Simulation summary

WTaAs2Cl2 (P-6m2) by PBE+D3(BJ) => minimum optical phonon frequency ω_min at the Γ point (imaginary modes negative) 23.97 cm⁻¹
Ga2TeS (P4/mmm) by PET-OMAD-S (machine-learned potential) => minimum optical phonon frequency ω_min at the Γ point (imaginary modes negative) -112.1 cm⁻¹
Li3NbS4 (P-43m), +2.25% biaxial strain in the (001) plane by DFT-PBE => minimum optical phonon frequency ω_min at the Γ point (imaginary modes negative) 92.49 cm⁻¹
cobalt monoaluminide (P213) by EAM (force field) => minimum optical phonon frequency ω_min at the Γ point (imaginary modes negative) 66.86 cm⁻¹
Al3InP4 (P-43m), +0.5% biaxial strain in the (001) plane by SevenNet-l3i5 (machine-learned potential) => minimum optical phonon frequency ω_min at the Γ point (imaginary modes negative) 101.2 cm⁻¹
manganese hafnium titanium oxide Mn2HfTiO6 (R3) by SevenNet-0 (machine-learned potential) => minimum optical phonon frequency ω_min at the Γ point (imaginary modes negative) 120.8 cm⁻¹
Nb-Al compound NbAl5 (P6322), +0.8% uniaxial strain along [0001] by DFT-PBE => minimum optical phonon frequency ω_min at the Γ point (imaginary modes negative) 115.0 cm⁻¹
RbGeBrI2 (Cm), +3.6% uniaxial strain along [001], other dimensions held by PET-OMat-S (machine-learned potential) => minimum optical phonon frequency ω_min at the Γ point (imaginary modes negative) 10.48 cm⁻¹
ordered ZnSe0.5Te0.5 (P-4m2) by PBE+D4 => minimum optical phonon frequency ω_min at the Γ point (imaginary modes negative) 52.19 cm⁻¹
zinc indium aluminum oxide Zn2InAlO5 (P63/mmc) by DFT-PBEsol => minimum optical phonon frequency ω_min at the Γ point (imaginary modes negative) 38.36 cm⁻¹, average electronic part of the relative permittivity 4.248, mean long-wavelength refractive index 2.061, birefringence Δn (ne − no) -0.028
scandium yttrium aluminum oxide ScYAl2O6 (P-3m1) by DFT-PBE => minimum optical phonon frequency ω_min at the Γ point (imaginary modes negative) 119.3 cm⁻¹, average electronic part of the relative permittivity 3.968, mean long-wavelength refractive index 1.992, birefringence Δn (ne − no) -0.057
CSi9 (Cm) by PET-OMat-S (machine-learned potential) => minimum optical phonon frequency ω_min at the Γ point (imaginary modes negative) 126.9 cm⁻¹
aluminium nitride (F-43m), +0.75% uniaxial strain along [111] by PBE+D4 => minimum optical phonon frequency ω_min at the Γ point (imaginary modes negative) 649.4 cm⁻¹, average electronic part of the relative permittivity 4.584, mean long-wavelength refractive index 2.141, birefringence Δn (ne − no) 0.007; vs experiment: unstrained AlN (P63mc): refractive index = 2.2; unstrained AlN (zinc blende, F-43m): electronic permittivity = 4.2
lithium indium ditelluride (P3m1), +2.25% biaxial strain in the (0001) plane, other dimensions held by PW91 => minimum optical phonon frequency ω_min at the Γ point (imaginary modes negative) 31.83 cm⁻¹
iron dibromide (P42/mnm) by vdW-DF-C09 (remark: not the ground state) => minimum optical phonon frequency ω_min at the Γ point (imaginary modes negative) -41.70 cm⁻¹
BN (Fmm2), +1% uniaxial strain along [010] by GFN1-xTB (tight binding) => minimum optical phonon frequency ω_min at the Γ point (imaginary modes negative) 635.8 cm⁻¹